{"compound": "non-crystalline Ga-Zn oxide of metal composition Ga:Zn = 1:5", "system": "O atom (bonded to 1 Ga and 3 Zn; 3.00 Å from the defect) at an O vacancy holding one H (charge -1; as H on metal; the missing O was bonded to 2 Ga and 1 Zn; nearest metals Ga at 1.4 Å, Ga at 1.6 Å, Zn at 1.7 Å, Zn at 3.2 Å and Zn at 3.3 Å)", "method": "r2SCAN meta-GGA", "remark": "such values missed their lab check; a learned potential made the glass; it may ionize in a larger cell; metals trap two of the electrons, and in HSE06 such forms are almost never as stable as charge +1", "electric quadrupole coupling constant C_Q of the O-17 nucleus [MHz]": -1.94, "electric field gradient asymmetry parameter": 0.50}
{"compound": "bare GaSb(110)", "system": "etch step (*Sb)2(*SbH)GaBr → the surface without it + GaBr(g) (GaBr leaving; once the site has reacted with 1 HBr), 1.58 nm² cell", "method": "rev-vdW-DF2//r2SCAN+rVV10", "remark": "not checked against measurements; it's only for a move to another site; the saddle may be that of another motion", "activation energy barrier [eV]": 1.43, "Ea,rev (from the adsorbed products) [eV]": 0.73, "maximum energy climb along the path through desorption, from any state to a later one [eV]": 1.57}
{"compound": "rutile tin(IV) oxide", "system": "substitutional Sc impurity at the Sn site (Sc_Sn), charge 0, spin 1/2, about Cs symmetry, nucleus: O with 2 Sn at 2.16 to 2.18 Å and 1 Sc at 2.26 Å, with the most spin", "method": "PBEsol on HSE06 geometries", "isotropic hyperfine parameter a for ¹⁷O [MHz]": -15.7, "uniaxial hyperfine constant b of the oxygen-17 nucleus (A∥ = a + 2b) [MHz]": -60.5, "¹⁷O quadrupolar coupling constant CQ [MHz]": -3.17, "Voronoi spin population of the atom [electrons]": 0.425}
{"compound": "bare β-Si3N4(0001)", "system": "F atom (bonded to Si of the surface; F-surface Si 1.58 Å; one of 2 alike) of the adsorbed product of the step WF5* → WF4* + F* (earlier: WF6 dissociates at its bond to F), coverage 0.67 per nm²", "method": "PBEsol ΔSCF on r2SCAN+rVV10 geometries", "remark": "not checked against measurements; the surface is metastable, as it has a lower form; the product may have lower forms", "ΔBE(F 1s) vs. F bonded to W in WF6(g) [eV]": -1.79}
{"compound": "MgO", "space_group": "Fm-3m", "system": "interstitial Cu, charge +2, 1 unpaired electron, no free-carrier scattering, 1e20 defects/cm³", "method": "PBEsol (partly with r2SCAN force constants) + T-matrix and Boltzmann transport", "remark": "the same calculation in r2SCAN missed its lab check on dopants that give free carriers; the defect's scattering is probably a little low; leaves out scattering by the defect's spin or reorientation; may not be converged in the phonon mesh; rough, as an atom is too loosely held to be harmonic; sensitive to a small gap between the defect's levels", "lattice thermal conductivity at room temperature with a boundary scattering length of 20 nm [W m⁻¹ K⁻¹]": 14.1, "lattice thermal conductivity at room temperature with a boundary scattering length of 100 nm [W m⁻¹ K⁻¹]": 20.1, "lattice thermal conductivity at room temperature with a boundary scattering length of 1000 nm [W m⁻¹ K⁻¹]": 24.5}
{"compound": "amorphous mixed oxide of indium, gallium and zinc in the atomic proportions 3:2:1", "system": "O atom (bonded to 3 In and 1 Zn; 3.71 Å from the defect) at interstitial H (charge -1; as a hydroxyl; nearest metals In at 2.6 Å, Ga at 2.6 Å, In at 2.6 Å, In at 2.6 Å and Ga at 2.9 Å)", "method": "r2SCAN meta-GGA", "remark": "such values missed their lab check; a learned potential made the glass; it may ionize in a larger cell; metals trap two of the electrons, and in HSE06 such forms are almost never as stable as charge +1", "electric quadrupole coupling constant C_Q of the O-17 nucleus [MHz]": -1.18, "electric field gradient asymmetry parameter": 0.55}
{"compound": "single Ir atom on freestanding pristine monolayer PtS2 in the 1T phase", "method": "HSE06+rVV10 on r2SCAN+rVV10 geometries", "remark": "the same calculation in r2SCAN+rVV10 missed its lab check; at its deepest site the atom has taken the place of one Pt, which it pushed off", "−ΔE_ads at the most stable site, relative to the free atom [eV]": 4.50}
{"compound": "antipolar orthorhombic (Pbca) Hf0.25Zr0.75O2 with Ga on 12.5% of the cation sites and compensating vacancies on 3.12% of the O sites", "system": "stress-free, one quasi-random Zr21Hf7Ga4O62 cell", "method": "r2SCAN+rVV10", "effective coordination of O atoms": 3.3, "average bond distance of O to its bonded neighbors [Å]": 2.116}
{"compound": "NiSi", "space_group": "Pnma", "system": "Ge-C pair (Ge on Si's site and C off-centre on a vacant Ni site), MnP type structure, 96-site supercell", "method": "r2SCAN meta-GGA", "remark": "not checked against measurements; may include binding to the vacancy beside C", "Eb of the most stable configuration found (Eb > 0 for attraction) [eV]": 0.142}
{"compound": "rhodium (111) surface, bare before adsorption, with 5.4 × 10¹⁴ O atoms/cm² adsorbed", "system": "reaction 1/2 O2(g) → O(surface), simulation cell with a 0.75 nm² cross-section parallel to the surface", "method": "r2SCAN+rVV10", "remark": "this method missed its lab check; r2SCAN+rVV10's magnetism here may be an artefact", "ΔEr averaged over coverage from 0 to this value [eV]": -2.16, "mean differential reaction energy over the coverage step from 4.0 per nm² to this coverage [eV]": -1.82}
{"compound": "Q³ α-cristobalite SiO2(101) surface (4.9 SiOH nm⁻²)", "system": "band of the O-H stretch of hydrogen-bonded OH bonded to Al and Si (one mode per cell) at the reacting site after the step O-SiMe3* + AlCl3 → O-AlCl2* + SiMe3Cl (earlier: SiMe3(NMe2) binds at O-H and loses NMe2 as HNMe2), cell covering 1.6 square nanometres", "method": "DFT (PBEsol)", "remark": "not checked against measurements; the product may have lower forms; rough, from few k-points", "infrared band strength per cell, summed over the two in-plane axes [km/mol]": 1700}
{"compound": "gaseous ZrF3(NH2)", "system": "name: amidotrifluorozirconium", "method": "G0W0@ωB97X-D3(BJ)//ωB97X-D3(BJ)", "remark": "not checked against measurements", "IE of occupied level 7, numbered from the top with degenerate levels merged [eV]": 17.1, "IE of occupied level 8, numbered from the top with degenerate levels merged [eV]": 26.6, "IE of occupied level 9, numbered from the top with degenerate levels merged [eV]": 34.9, "IE of occupied level 10, numbered from the top with degenerate levels merged [eV]": 35.8, "IE of occupied level 11, numbered from the top with degenerate levels merged [eV]": 39.1, "IE of occupied level 12, numbered from the top with degenerate levels merged [eV]": 40.0}
{"compound": "otherwise H-covered Ge(001)-2×1", "system": "reaction Si(SiH3)4(g) → Si(SiH3)3* + SiH3* (dissociative adsorption) at the two atoms of one dimer (bare Ge and bare Ge), 2.56 nm² cell", "method": "transition-state theory on HSE06-D3(BJ)//r2SCAN+rVV10 with a ωB97M-V cluster correction", "remark": "r2SCAN+rVV10 missed its lab check on barriers; a lower path may exist", "log10 of the rate coefficient in s⁻¹ for crossing the barrier out of the adsorbed state at 300 °C": 2.4, "log10 of the rate coefficient in s⁻¹ for crossing the barrier out of the adsorbed state at 400 °C": 3.8, "log10 of the rate coefficient in s⁻¹ for crossing the barrier out of the adsorbed state at 500 °C": 4.9}
{"compound": "otherwise hydrogen-terminated 4H-SiC(11-20) surface", "system": "reaction CH3Cl(g) → CH3* + Cl* (dissociative adsorption; CH3 goes to the C atom and Cl to the Si atom) at two bonded surface atoms (bare Si and bare C), calculated in a cell of 1.07 square nanometers", "method": "transition-state theory on r2SCAN+rVV10", "remark": "this method missed its lab check on barriers", "log10 of the gas-surface reaction rate per available site (s⁻¹) at a reactant partial pressure of 1 Torr and 1100 °C": 3.2, "log10 of the gas-surface reaction rate per available site (s⁻¹) at a reactant partial pressure of 1 Torr and 1350 °C": 3.4, "log10 of the gas-surface reaction rate per available site (s⁻¹) at a reactant partial pressure of 1 Torr and 1600 °C": 3.5, "common logarithm of the rate coefficient in s⁻¹ for reaction from the adsorbed state at T = 1100 °C": 11.2, "common logarithm of the rate coefficient in s⁻¹ for reaction from the adsorbed state at T = 1350 °C": 11.6, "common logarithm of the rate coefficient in s⁻¹ for reaction from the adsorbed state at T = 1600 °C": 11.9}
{"compound": "Ni at the coincidence interface of Mo(110) with N-terminated WC-type TaN(0001)", "system": "substituting on the most open Mo site, one solute atom per 1.05 nm², matched at 15:14 surface cells, rotated by 0.4°, TaN strained by 1.4% and -0.7%", "method": "r2SCAN meta-GGA", "remark": "not checked against measurements; an idealized interface, with no sites tried inside the TaN", "ΔE_seg (bulk Mo substitutional reference, negative = exothermic segregation) [eV]": -0.29}
{"compound": "bare WC(0001), ending in W", "system": "ordered monolayer of the carboxylic acid C11H5F17O2 (R-COOH → RCOO* + ½ H2, R = 1H,1H,2H,2H-perfluorodecyl), 2.73 molecules per nm², 1 per cell", "method": "optB88-vdW on rev-vdW-DF2 geometries", "remark": "this kind of calculation missed its lab check; such changes were mostly too negative; noisy by about 0.05 eV; a carboxylate has bent over, and binds through its carbon too", "work function shift ΔΦ on coating [eV]": -0.01}
{"compound": "cubic Y2O3", "space_group": "Ia-3", "system": "Al on Y's site next to interstitial H, charge +2, spin 1/2, on the Y site with 6 O at a mean 2.28 Å, about C1 symmetry, nucleus: Al with 4 O at 1.80 to 1.82 Å, part of the defect, 3.09 Å from the atom with the most spin", "method": "r2SCAN on HSE06 geometries", "remark": "the sign means little, as η is near 1", "²⁷Al CQ [MHz]": 5.68}
{"compound": "La,P co-doped antipolar orthorhombic Pbca Hf0.5Zr0.5O2 with 6.25% La and 6.25% P on the cation sites", "system": "stress-free, Hf14Zr14La2P2O64 SQS supercell, one configuration", "method": "HSE06 on r2SCAN+rVV10 geometries", "remark": "not checked against measurements; the polar phase is strongly distorted; a more distorted form of the stress-free polar phase is lower", "highest occupied state relative to that of the ferroelectric Pca2_1 phase (anion alignment) [eV]": 0.18, "conduction-band offset relative to the polar Pca21 phase (anion-aligned) [eV]": 0.02}
{"compound": "zirconium trialuminide", "space_group": "#139", "system": "suspended 1.15 nm diameter [100]-oriented nanowire, D0₂₃ structure, 24 atoms per repeat unit, composition Al18Zr6", "method": "PBEsol + non-self-consistent spin-orbit coupling on rescaled r2SCAN geometries", "remark": "functionals differ widely on its moments", "Fermi-level DOS per atom [states/(eV atom)]": 0.814}
{"compound": "non-crystalline Ga-Zn oxide of metal composition Ga:Zn = 2:1", "system": "Ga atom (neighbours O at 1.84, 1.90 and 1.94 Å; H at 1.56 Å; nearest metal Ga at 2.98 Å; 1.56 Å from the defect) at an O vacancy holding one H (charge +1; as H on metal; the missing O was bonded to 3 Ga; nearest metals Ga at 1.6 Å, Ga at 2.7 Å, Ga at 3.2 Å, Ga at 3.4 Å and Zn at 3.4 Å)", "method": "LAK on r2SCAN geometries", "remark": "such values missed their lab check; a learned potential made the glass; the sign means little, as η is near 1", "⁷¹Ga NMR quadrupolar coupling parameter C_Q [MHz]": -27.9, "electric field gradient asymmetry parameter": 0.92}
{"compound": "(100) surface of molybdenum, initially bare, with 2.5 chlorine atoms added per square nanometer", "system": "recoil ejection of MoCl from the surface, kick along the outward normal to the group MoCl as a whole with ligands that it shared with its neighbours, which has 9 Mo-Mo and 1 Cl-Mo bonds to the surface and whose Mo lies 2.12 Å below the highest atom, 0.79 nm² cell at 0 K", "method": "PBEsol on r2SCAN geometries", "remark": "the same calculation in r2SCAN missed its lab check on differences between elements' cohesive energies", "unrelaxed removal energy of neutral MoCl (all atoms fixed) [eV]": 8.90}
{"compound": "tetragonal (P42/nmc) Hf0.5Zr0.5O2 with Sc on 6.25% of the cation sites and W on 3.12% of the cation sites", "system": "stress-free, one quasi-random Zr15Hf14Sc2WO64 cell", "method": "r2SCAN+rVV10", "average bond distance of W to its bonded neighbors [Å]": 1.837}
{"compound": "SiCl4* dissociating to SiCl3* + Cl* on Co/Si-terminated CoSi(100) at 0.6 iPr-dad/nm²", "system": "1.56 nm² cell, iPr-dad: 1,4-diisopropyl-1,4-diazabutadiene", "method": "harmonic transition-state theory on RPBE//rev-vdW-DF2", "remark": "any barrier to entering the layer is left out; DFT didn't follow the whole path; may be too fast, as any rise to the separated fragments isn't counted", "log10 of the reactive sticking coefficient at 300 °C, neglecting site blocking by the layer": -12.7}
{"compound": "H/AlN(000-1)", "system": "reaction Mg(C5H5)2(g) + H* → MgC5H5* + C5H6(g) (exchange with a surface group; the molecule's C atom bonds to the surface group's H atom, and the rest of the molecule stays on the surface) at a surface N atom, θ_H = 0.75 ML, cell area 1.00 nm²", "method": "transition-state theory on rev-vdW-DF2//r2SCAN+rVV10", "remark": "not checked against measurements; crowded by its periodic images", "log10 of the rate coefficient in s⁻¹ for crossing the barrier out of the adsorbed state at 1100 °C": 9.3, "log10 of the rate coefficient in s⁻¹ for crossing the barrier out of the adsorbed state at 1350 °C": 10.0, "log10 of the rate coefficient in s⁻¹ for crossing the barrier out of the adsorbed state at 1600 °C": 10.4}